First-principles data

[DFT (r2SCAN)] Zr₂Te (Cmcm), -3% equibiaxial strain in (010): longest distance from Zr to its first shell of neighbours = 3.183 Å, strain normal to the (010) plane = 2.528 %
[DFT-PBEsol] In₆N₄PAs (P3m1), +1% equibiaxial strain in (0001): mean in-plane stress, positive in tension = 1.640 GPa
[SevenNet-0 (machine-learned potential)] Nb₅Pd (Cmmm): lowest optical phonon at the zone centre (negative if imaginary) = 62.13 cm⁻¹
[DFT (r2SCAN)] VRhCoIr (Pmmm), +1.6% equibiaxial strain in (001): lattice constant a = 3.664 Å, lattice constant b = 3.802 Å, lattice constant c = 3.717 Å, density = 12.99 g/cm³, mean distance to the nearest neighbour = 2.610 Å, shortest distance from Co to its first shell of neighbours = 2.610 Å
[DFT-PBEsol] Sc5In4Ge (P4/mmm), +3% biaxial strain in the (110) plane: density of states within about 0.2 eV of the Fermi level = 1.135 states/eV per atom, energy relative to the unstrained cell = 13.99 meV/atom, mean in-plane stress, positive in tension = 3.540 GPa
[DFT (LDA)] SnReS₄ (C2/m): density of states within about 0.2 eV of the Fermi level = 0.822 states/eV per atom, spin polarisation near the Fermi level = 18.10 %, largest spin moment on one atom = 0.419 μB
[r2SCAN+rVV10] TiRu₂Ni₃Al₄ (P4mm): theoretical band gap = 0.00 eV
[PET-OMAD-S (machine-learned potential)] TeS (P1): volume = 25.9 Å³ per atom